DFT results

Q: What does HSE give for monoclinic (P21/c) HfO2 with Pr on 12.5% of the cation sites and compensating vacancies on 3.12% of the O sites (stress-free, one quasi-random Hf28Pr4O62 cell) (remark: not checked against measurements)?
A: The mean optical permittivity is 4.20.

Q: What does LDA give for monoclinic (P21/c) ZrO2 with Ce on 6.25% of the cation sites, with the dopants filling adjacent cation planes in turn, normal to the polar phase's b axis (stress-free, Zr30Ce2O64 cell) (remark: not checked against measurements)?
A: The mean optical permittivity is 5.45.

Q: What does GGA-PBEsol give for monoclinic P21/c HfO2 with 3.12% cation-site Sr doping and 1.56% of O sites vacant for charge compensation (fully relaxed Hf31SrO63 supercell, one special quasi-random structure) (remark: not checked against measurements)?
A: The mean optical permittivity is 4.89.

Q: What does r²SCAN give for polar orthorhombic (Pca21) ZrO2 with Ta on 3.12% of the cation sites and N on 1.56% of the anion sites (fully relaxed Zr31TaO63N supercell, one special quasi-random structure) (remark: not checked against measurements)?
A: The mean optical permittivity is 5.12.

Q: What does r2SCAN+rVV10 give for m-phase Hf0.5Zr0.5O2 (P21/c) containing aluminum at 6.25% and tantalum at 6.25% of all cations (fully relaxed Hf14Zr14Al2Ta2O64 supercell, one special quasi-random structure) (remark: not checked against measurements)?
A: The mean optical permittivity is 4.71.

Q: What does HSE give for monoclinic (P21/c) ZrO2 with Te on 3.12% of the cation sites (stress-free, one quasi-random Zr31TeO64 cell) (remark: not checked against measurements)?
A: The mean optical permittivity is 4.56.

Q: What does GGA-PBEsol give for tetragonal (P42/nmc) ZrO2 with La on 6.25% of the cation sites and W on 3.12% of the cation sites (stress-free, one quasi-random Zr29La2WO64 cell) (remark: not checked against measurements)?
A: The mean optical permittivity is 5.57.

Task: estimate the GGA-PBEsol result for (Y, Nb)-codoped t-ZrO2 (P42/nmc) with dopants on 6.25% and 6.25% of cation sites, respectively (fully relaxed Zr28Y2Nb2O64 supercell, one special quasi-random structure) (remark: not checked against measurements).
Answer: mean optical permittivity 5.59

Task: estimate the GGA-PBEsol result for tetragonal (P42/nmc) Hf0.5Zr0.5O2 (clamped to the polar phase's (011) plane at 0% biaxial strain, in its own lowest orientation, one quasi-random Hf16Zr16O64 cell) (remark: not checked against measurements).
Answer: mean optical permittivity 5.35

Task: estimate the r²SCAN result for m-HfO2 (space group P21/c) with substitutional Y at 12.5% and Si at 6.25% of cation sites plus charge-compensating vacancies at 3.12% of O sites (fully relaxed Hf26Y4Si2O62 supercell, one special quasi-random structure) (remark: not checked against measurements).
Answer: mean optical permittivity 4.30

Q: What does LDA give for La,Al-codoped polar orthorhombic (Pca2_1) Hf0.5Zr0.5O2 with La on 3.12% and Al on 3.12% of the cation sites and compensating vacancies on 1.56% of the O sites (fully relaxed Hf15Zr15LaAlO63 supercell, one special quasi-random structure) (remark: not checked against measurements)?
A: The mean optical permittivity is 5.29.

Task: estimate the r²SCAN result for tetragonal (P42/nmc) ZrO2 with S on 6.25% of the anion sites (no external stress, supercell composition Zr32O60S4) (remark: not checked against measurements; the tetragonal cell is distorted, and is tetragonal only on average).
Answer: mean optical permittivity 5.34

Q: What does LDA give for P42/nmc tetragonal Hf0.5Zr0.5O2 containing 6.25% cerium on the metal sites (in-plane cell vectors of the polar phase's (001) plane scaled by -2% biaxial strain, own orientation of lowest energy, one special quasi-random Hf15Zr15Ce2O64 cell) (remark: not checked against measurements)?
A: The mean optical permittivity is 5.60.

Task: estimate the GGA-PBEsol result for P42/nmc tetragonal ZrO2 containing 6.25% silicon on the metal sites (fully relaxed Zr30Si2O64 supercell, one special quasi-random structure) (remark: not checked against measurements).
Answer: mean optical permittivity 5.44

Q: What does HSE give for (Gd, Ta)-codoped t-HfO2 (P42/nmc) with dopants on 3.12% and 3.12% of cation sites, respectively (fully relaxed Hf30GdTaO64 supercell, one special quasi-random structure) (remark: not checked against measurements; the tetragonal cell is distorted, and is tetragonal only on average; the cell is held, and may deform if free)?
A: The mean optical permittivity is 4.45.

Q: What does GGA-PBEsol give for P42/nmc tetragonal HfO2 containing 6.25% silicon on the metal sites (in-plane cell vectors of the polar phase's (111) plane scaled by -3% biaxial strain, own orientation of lowest energy, one special quasi-random Hf30Si2O64 cell) (remark: not checked against measurements; the tetragonal cell is distorted, and is tetragonal only on average)?
A: The mean optical permittivity is 4.95.